Simulation summary

amorphous Al2O3 surface with OH at an areal density of 7.2 nm⁻², C atom (bonded to 3 H and N; one of 2 alike) of intact adsorbed 1,3-dimethylimidazol-2-ylidene, adsorbed at a surface density of 0.90 × 10¹⁴ per cm²; r²SCAN+rVV10 (remark: one small patch, and a learned potential made the glass; the surface is metastable, as it has a lower form); shortest C-H bond distance: 1.08 Å; longest C–H bond: 1.09 Å; interatomic distance between bonded C and N atoms: 1.46 Å; height above the topmost non-hydrogen atom of the adsorbate-free surface: 1.1 Å
bare Co(0001) surface, C atom (in CH3; bonded to 3 H, and to 3 Co of the surface) of reacted SiMe3Cl (split into C2H6Si (on Co), CH3 (on Co) and Cl (on Co)), adsorbed at a surface density of 1.19 × 10¹⁴ per cm²; r²SCAN+rVV10 (remark: other products may be lower); shortest C-H bond distance: 1.10 Å; longest C–H bond: 1.11 Å; minimum C–Co bond distance to the substrate: 2.15 Å; distance from C to the farthest surface Co atom bonded to it: 2.17 Å; height above the topmost non-hydrogen atom of the adsorbate-free surface: 1.7 Å
bare NiAl(110), C atom (bonded to 2 H, C and Ga; C-C 1.52 Å, C-Ga 1.99 Å) of intact adsorbed GaEt3, coverage 1.08 per nm²; r²SCAN+rVV10 (remark: at best metastable, as a reacted form is lower); shortest C-H bond distance: 1.09 Å; longest C–H bond: 1.10 Å; height above the topmost non-hydrogen atom of the adsorbate-free surface: 3.5 Å
bare Ru(0001) surface, C atom (in C5H7CuO2; bonded to 3 H and C; C-C 1.51 Å) of the adsorbed product of the step Cu(acac)2 → Cu(acac)* + acac*, adsorbed at a surface density of 0.99 × 10¹⁴ per cm²; r²SCAN+rVV10 (remark: the product may have lower forms); shortest C-H bond distance: 1.09 Å; longest C–H bond: 1.13 Å; height above the topmost non-hydrogen atom of the adsorbate-free surface: 2.6 Å